First-principles data

Compound  Space group  Functional  Frequency of the lowest Γ-point optical mode (negative values denote imaginary frequencies) [1/cm]
Y3CBi  P6_3/mmc  SevenNet-l3i5 (machine-learned potential)  42.31
Hf2MoPd  Fm-3m  PET-MAD-S 1.6 (machine-learned potential)  137.3
Ag3Ca3As2Sb  P-62m  PET-OMat-S (machine-learned potential)  57.44
NiAgZn4  C2/m  DFT (PBEsol)  22.97